Calculations on the Hf–La complex (Hf_Al–La_Al) in sapphire (aluminum(III) oxide) (charge 0, spin 1/2, about C3 symmetry, nucleus: Al with 6 O at 1.84 to 2.01 Å, 3.57 Å from the atom with the most spin, mean of 3 alike) with DD-PBE0 on HSE06 geometries (remark: the isotropic part lacks core polarization) yield an isotropic ²⁷Al HFCC of 2.94 MHz and a ²⁷Al dipolar hyperfine coupling b (A_∥ = a_iso + 2b) of 0.49 MHz. Calculations on a Mn substitutional on Al in AlN (aluminium nitride) (charge +1, spin 3/2, about Cs symmetry, nucleus: Al with 4 N at 1.87 to 1.89 Å, 3.16 Å from the atom with the most spin, mean of 2 alike) with PBEsol on HSE06 geometries (remark: the isotropic part lacks core polarization) yield an isotropic ²⁷Al HFCC of 7.75 MHz and a ²⁷Al dipolar hyperfine coupling b (A_∥ = a_iso + 2b) of 0.88 MHz.